{"formula": "TiRe2S4Se2", "sg": "P3m1", "case": "at 1 GPa", "xc": "rev-vdW-DF2", "calculated band gap [eV]": 0.0}
{"formula": "PbB2HfO6", "sg": "R-3", "xc": "r2SCAN", "elastic constant C13 [GPa]": 84.53, "elastic constant C33 [GPa]": 112.5, "elastic constant C44 [GPa]": 37.05, "Poisson's ratio (Hill average)": 0.313, "longitudinal speed of sound in a polycrystal [km/s]": 5.210, "transverse speed of sound in a polycrystal [km/s]": 2.720}
{"formula": "Mg2Pb3GeSn2Te8", "sg": "C2/m", "xc": "PET-MAD-S 1.6 (machine-learned potential)", "lowest optical phonon at the zone centre (negative if imaginary) [cm⁻¹]": -49.88}
{"formula": "trigonal Tl3ErV2O8", "sg": "P-3m1", "xc": "HSE06", "largest spin moment on one atom [μB]": 2.957}